{"formula": "clean m-ZrO2(-111)", "case": "Hf atom (in Cl3Hf; bonded to 3 Cl, and to 2 O of the surface) of the adsorbed product of the step HfCl4 → HfCl3* + Cl*, coverage 0.75 per nm²", "xc": "r²SCAN+rVV10", "remark": "the product may have lower forms", "shortest bond length Hf-Cl [Å]": 2.32, "longest bond length Hf-Cl [Å]": 2.52, "shortest bond length Hf-O (to the surface) [Å]": 1.97, "longest bond length Hf-O (to the surface) [Å]": 2.01, "height above the adsorbate-free surface's top heavy atom [Å]": 1.2}
{"formula": "amorphous SiO2 with 4.1 F atoms/nm²", "case": "Hf atom (bonded to 4 Cl, and to F of the surface) of intact adsorbed HfCl4, coverage 0.69 per nm²", "xc": "r²SCAN+rVV10", "remark": "one small patch, and a learned potential made the glass; the surface is metastable, as it has a lower form", "shortest bond length Hf-Cl [Å]": 2.30, "longest bond length Hf-Cl [Å]": 2.32, "bond length Hf-F (to the surface) [Å]": 2.71, "height above the adsorbate-free surface's top heavy atom [Å]": 0.3}